DFT results

O<sub>3</sub>Rh<sub>2</sub> in R-3m, no. 166; r²SCAN; magnetic moment per atom: 0.00 μB/atom
LiMn3Co3P4 in P-6m2; DFT-LDA (remark: the magnetic order is undecided); magnetic moment per atom: 0.06 μB/atom
BrGeN in Pca2<sub>1</sub>, no. 29; HSE; magnetic moment per atom: 0.00 μB/atom
As<sub>2</sub>CsNaSn in I-4m2, no. 119; r2SCAN+rVV10; magnetic moment per atom: 0.00 μB/atom
LiMn<sub>2</sub>O<sub>4</sub> in Imma, no. 74; r2SCAN+rVV10; magnetic moment per atom: 0.00 μB/atom
NaLi2N in Fm-3m; r²SCAN; magnetic moment per atom: 0.00 μB/atom
Ba3BeZr6Cl18 in R-3c; r2SCAN+rVV10; magnetic moment per atom: 0.00 μB/atom
AsBi in Fm-3m, no. 225; GGA-PBE; magnetic moment per atom: 0.00 μB/atom
B<sub>4</sub>CaCo<sub>4</sub> in P4<sub>2</sub>/n, no. 86; r²SCAN; magnetic moment per atom: 0.09 μB/atom
CaSn in Cmcm, no. 63; r²SCAN; magnetic moment per atom: 0.00 μB/atom
C<sub>2</sub>F<sub>2</sub>O<sub>6</sub>Pb<sub>3</sub> in C2, no. 5; r2SCAN+rVV10; magnetic moment per atom: 0.00 μB/atom
m-Li<sub>2</sub>O<sub>3</sub>Zr; r2SCANh; magnetic moment per atom: 0.00 μB/atom
KORb in F-43m, no. 216; r2SCAN+rVV10; magnetic moment per atom: 0.00 μB/atom
Cr<sub>5</sub>Li<sub>3</sub>Te<sub>8</sub> in R-3m, no. 166; GGA-PBE; magnetic moment per atom: 1.06 μB/atom
B<sub>2</sub>GeO<sub>6</sub>Tl<sub>2</sub> in R-3, no. 148; r2SCAN+rVV10; magnetic moment per atom: 0.00 μB/atom
LiAgS in C2/m; r2SCAN+rVV10; magnetic moment per atom: 0.00 μB/atom
Bi<sub>2</sub>C<sub>43</sub>O<sub>9</sub> in R3, no. 146; r2SCAN+rVV10; magnetic moment per atom: 0.00 μB/atom
MgRh2H5 in P4/mmm; r²SCAN; magnetic moment per atom: 0.00 μB/atom
K11Sb4 in Pm-3m; r²SCAN; magnetic moment per atom: 0.06 μB/atom
BiSb<sub>3</sub>Te<sub>6</sub> in R3m, no. 160; r2SCAN+D4; magnetic moment per atom: 0.00 μB/atom
Th3Pt4Sb4 in I-42m; r²SCAN; magnetic moment per atom: 0.00 μB/atom
SrV2O6 in Pmn21; r2SCAN+rVV10; magnetic moment per atom: 0.00 μB/atom
MnF3 in C2/c; PBE+U; magnetic moment per atom: 1.00 μB/atom
Li<sub>2</sub>PdSi<sub>2</sub> in R-3m, no. 166; r²SCAN; magnetic moment per atom: 0.00 μB/atom